DFT results

[DFT-HSE06] monoclinic Ga2Se3: computed energy band gap = 2.11 eV; vs observed: band gap = 1.96 eV (β, 300 K, indirect, electroabsorption)